Simulation summary

a-InGaZnO4 (cooling rate 3 K/ps), Zn atom (with a share of the trapped electrons; neighbours O at 1.96, 2.21 and 2.31 Å; nearest metal Zn at 2.53 Å; 1.57 Å from the defect) at an O vacancy with one H 3.4 Å away (charge -1; as H on metal; the missing O was bonded to 2 Ga and 2 Zn; the metals nearest to the vacant site are Zn at 1.3 Å, Zn at 1.6 Å, Ga at 2.3 Å, In at 2.8 Å and Ga at 3.2 Å) / r2SCAN (remark: a learned potential made the glass; it may ionize in a larger cell; metals trap two of the electrons, and in HSE06 such forms are almost never as stable as charge +1) / gain of s electrons in the atom's sphere (relative to the same atom without the defect) 0.07
a-GaZnO (Ga:Zn = 1:1), Zn atom (with a share of the trapped electrons; neighbours O at 1.95, 2.04 and 2.34 Å; nearest metal Ga at 2.41 Å; 2.73 Å from the defect) at interstitial H (charge -1; as a hydroxyl; nearest metals Zn at 2.2 Å, Ga at 2.5 Å, Zn at 2.5 Å, Zn at 2.7 Å and Ga at 3.0 Å) / r2SCAN (remark: a learned potential made the glass; metals trap two of the electrons) / gain of s electrons in the atom's sphere (relative to the same atom without the defect) 0.07
amorphous 1:4:1 indium-gallium-zinc oxide, Ga atom (with a share of the trapped electrons; neighbours O at 1.86, 1.94 and 2.00 Å; nearest metal Ga at 2.49 Å; 2.25 Å from the defect) at an O vacancy (charge 0; the missing O was bonded to 3 Ga; nearest metals Ga at 2.2 Å, Ga at 2.3 Å, Ga at 2.3 Å, Zn at 2.8 Å and Ga at 3.1 Å) / r2SCAN (remark: a learned potential made the glass; includes a lasting rearrangement of the glass) / gain of s electrons in the atom's sphere (relative to the same atom without the defect) 0.08
amorphous-phase Ga2O3, Ga atom (with a share of the trapped electrons; neighbours O at 1.93, 1.99, 2.00 and 2.01 Å; nearest metal Ga at 2.54 Å; 2.54 Å from the defect) at interstitial H (charge -1; as a hydroxyl; nearest metals Ga at 2.4 Å, Ga at 2.5 Å, Ga at 2.7 Å, Ga at 2.7 Å and Ga at 2.8 Å) / r2SCAN (remark: a learned potential made the glass; metals trap two of the electrons) / gain of s electrons in the atom's sphere (relative to the same atom without the defect) 0.05
a-InGaO (In:Ga = 1:2), In atom (with a share of the trapped electrons; neighbours O at 2.09, 2.12, 2.14 and 2.60 Å; nearest metal Ga at 2.54 Å; 3.17 Å from the defect) at interstitial H (charge -1; as a hydroxyl; nearest metals Ga at 2.5 Å, In at 2.7 Å, Ga at 3.1 Å, In at 3.2 Å and Ga at 3.2 Å) / r2SCAN (remark: a learned potential made the glass; the structure isn't a minimum in HSE06; metals trap two of the electrons, and in HSE06 such forms are almost never as stable as charge +1; includes a lasting rearrangement of the glass) / gain of s electrons in the atom's sphere (relative to the same atom without the defect) 0.10
a-InZnO (In:Zn = 1:5), In atom (with a share of the trapped electrons; neighbours O at 2.15, 2.22, 2.25 and 2.49 Å; nearest metal Zn at 2.61 Å; 2.44 Å from the defect) at an O vacancy holding one H (charge -1; as H on metal; the missing O was bonded to 2 In and 2 Zn; nearest metals Zn at 1.8 Å, In at 2.3 Å, In at 2.4 Å, Zn at 2.7 Å and Zn at 3.6 Å) / r2SCAN (remark: a learned potential made the glass; it may ionize in a larger cell; metals trap two of the electrons, and in HSE06 such forms are almost never as stable as charge +1) / gain of s electrons in the atom's sphere (relative to the same atom without the defect) 0.19
amorphous 1:3:6 indium-gallium-zinc oxide, In atom (with a share of the trapped electrons; neighbours O at 2.18, 2.18, 2.28 and 2.34 Å; nearest metal In at 3.16 Å; 2.04 Å from the defect) at an O vacancy (charge 0; the missing O was bonded to 3 In and 1 Zn; nearest metals In at 2.0 Å, Zn at 2.4 Å, In at 2.5 Å, In at 2.5 Å and In at 3.0 Å) / r2SCAN (remark: a learned potential made the glass; it may ionize in a larger cell) / gain of s electrons in the atom's sphere (relative to the same atom without the defect) 0.18
amorphous 3:1:1 indium-gallium-zinc oxide, In atom (with a share of the trapped electrons; neighbours O at 2.17, 2.18, 2.30 and 2.35 Å; nearest metal In at 2.87 Å; 4.0 Å from the defect) at interstitial H (charge -1; as a hydroxyl; nearest metals Ga at 2.4 Å, Ga at 2.4 Å, In at 3.0 Å, In at 3.0 Å and Zn at 3.3 Å) / r2SCAN (remark: a learned potential made the glass; metals trap two of the electrons, and in HSE06 such forms are almost never as stable as charge +1; includes a lasting rearrangement of the glass) / gain of s electrons in the atom's sphere (relative to the same atom without the defect) 0.16
amorphous 2:3:1 indium-gallium-zinc oxide, In atom (with a share of the trapped electrons; neighbours O at 2.11, 2.21, 2.23, 2.37 and 2.38 Å; nearest metal In at 2.80 Å; 4.42 Å from the defect) at an O vacancy holding one H (charge -1; as H on metal; the missing O was bonded to 3 In and 1 Ga; nearest metals Ga at 2.0 Å, In at 2.3 Å, In at 2.3 Å, In at 2.4 Å and Ga at 2.8 Å) / r2SCAN (remark: a learned potential made the glass; it may ionize in a larger cell; metals trap two of the electrons, and in HSE06 such forms are almost never as stable as charge +1; includes a lasting rearrangement of the glass) / gain of s electrons in the atom's sphere (relative to the same atom without the defect) 0.12
a-InGaO (In:Ga = 2:1), In atom (with a share of the trapped electrons; neighbours O at 2.11, 2.16, 2.31 and 2.48 Å; nearest metal Ga at 2.65 Å; 1.61 Å from the defect) at an O vacancy holding one H (charge -1; as H on metal; the missing O was bonded to 2 In and 1 Ga; nearest metals In at 1.6 Å, Ga at 1.8 Å, In at 2.2 Å, In at 3.5 Å and In at 3.5 Å) / r2SCAN (remark: a learned potential made the glass; it may ionize in a larger cell; metals trap two of the electrons, and in HSE06 such forms are almost never as stable as charge +1) / gain of s electrons in the atom's sphere (relative to the same atom without the defect) 0.15
amorphous In-Zn oxide (In:Zn = 2:1), In atom (with a share of the trapped electrons; neighbours O at 2.13, 2.13 and 2.33 Å; H at 2.24 Å; nearest metal In at 2.73 Å; 1.71 Å from the defect) at an O vacancy holding one H (charge -1; as H on metal; the missing O was bonded to 3 In; nearest metals In at 1.7 Å, In at 2.3 Å, In at 2.5 Å, In at 3.0 Å and In at 3.0 Å) / r2SCAN (remark: a learned potential made the glass; the structure isn't a minimum in HSE06; it may ionize in a larger cell; metals trap two of the electrons, and in HSE06 such forms are almost never as stable as charge +1) / gain of s electrons in the atom's sphere (relative to the same atom without the defect) 0.15
amorphous 4:1:1 indium-gallium-zinc oxide, Ga atom (with a share of the trapped electrons; neighbours O at 1.94, 1.95, 1.97 and 2.19 Å; nearest metal In at 2.81 Å; 1.69 Å from the defect) at an O vacancy with one H 2.6 Å away (charge -1; as H on metal; the missing O was bonded to 3 In and 1 Zn; the metals nearest to the vacant site are Ga at 1.7 Å, In at 1.7 Å, In at 2.5 Å, In at 2.9 Å and Zn at 3.2 Å) / r2SCAN (remark: a learned potential made the glass; metals trap two of the electrons, and in HSE06 such forms are almost never as stable as charge +1) / gain of s electrons in the atom's sphere (relative to the same atom without the defect) 0.08
a-GaZnO (Ga:Zn = 1:2), Ga atom (with a share of the trapped electrons; neighbours O at 1.84, 1.91 and 1.94 Å; nearest metal Ga at 2.47 Å; 2.56 Å from the defect) at interstitial H (charge -1; as a hydroxyl; nearest metals Zn at 2.4 Å, Zn at 2.5 Å, Ga at 2.6 Å, Zn at 2.7 Å and Ga at 3.2 Å) / r2SCAN (remark: a learned potential made the glass; the structure isn't a minimum in HSE06; metals trap two of the electrons, and in HSE06 such forms are almost never as stable as charge +1; includes a lasting rearrangement of the glass) / gain of s electrons in the atom's sphere (relative to the same atom without the defect) 0.07
amorphous In-Ga oxide (In:Ga = 1:1), Ga atom (with a share of the trapped electrons; neighbours O at 1.88, 1.95 and 1.99 Å; nearest metal Ga at 2.55 Å; 1.69 Å from the defect) at an O vacancy (charge 0; the missing O was bonded to 1 In and 2 Ga; nearest metals Ga at 1.5 Å, Ga at 1.7 Å, In at 2.3 Å, In at 3.5 Å and In at 3.6 Å) / r2SCAN (remark: a learned potential made the glass) / gain of s electrons in the atom's sphere (relative to the same atom without the defect) 0.10
amorphous In-Ga-Zn oxide (In:Ga:Zn = 1:1:4), Ga atom (with a share of the trapped electrons; neighbours O at 1.92, 1.93 and 1.94 Å; nearest metal Zn at 2.49 Å; 1.62 Å from the defect) at an O vacancy holding one H (charge -1; as H on metal; the missing O was bonded to 1 Ga and 2 Zn; nearest metals Ga at 1.6 Å, Zn at 1.7 Å, Zn at 2.3 Å, Zn at 3.1 Å and Zn at 3.2 Å) / r2SCAN (remark: a learned potential made the glass; metals trap two of the electrons, and in HSE06 such forms are almost never as stable as charge +1) / gain of s electrons in the atom's sphere (relative to the same atom without the defect) 0.13
amorphous 3:2:1 indium-gallium-zinc oxide, In atom (with a share of the trapped electrons; neighbours O at 2.13, 2.19 and 2.25 Å; nearest metal In at 2.90 Å; 4.35 Å from the defect) at interstitial H (charge -1; as a hydroxyl; nearest metals In at 2.6 Å, Zn at 2.6 Å, In at 2.7 Å, Ga at 2.8 Å and Ga at 3.0 Å) / r2SCAN (remark: a learned potential made the glass; it may ionize in a larger cell; metals trap two of the electrons, and in HSE06 such forms are almost never as stable as charge +1) / gain of s electrons in the atom's sphere (relative to the same atom without the defect) 0.22